Computed values

1. hexagonal dicesium tetramolybdate (Cs2Mo4O13) (space group P63): r²SCAN+U compression modulus 26 GPa
2. tetragonal LiAgBeSiTe4 (space group I-4): r²SCAN+rVV10 compression modulus 43 GPa
3. monoclinic Cu9Sc5Se12 (space group P2): r²SCAN+rVV10 compression modulus 73 GPa
4. Ra6IrAu (space group R3): r2SCAN meta-GGA compression modulus 10 GPa
5. tetragonal Ba2CaBi2 (space group I-42d): r²SCAN+rVV10 compression modulus 26 GPa
6. tetragonal Mn2VO6 (space group P42/mnm): r²SCAN+U compression modulus 239 GPa
7. K2HgCd3Te5 (space group P-1): r2SCAN meta-GGA compression modulus 15 GPa
8. monoclinic Bi2In4S9 (space group P21/m): r²SCAN+rVV10 compression modulus 38 GPa
9. triclinic Sc11Nb3O24 (space group P1): r2SCAN meta-GGA compression modulus 182 GPa
10. trigonal ScZrTa2N4 (space group P-3m1): r2SCAN meta-GGA compression modulus 299 GPa
11. monoclinic SiAs2S4 (space group C2): r²SCAN+rVV10 compression modulus 19 GPa
12. monoclinic ScHfAu4 (space group C2/m): DFT (PBEsol) compression modulus 159 GPa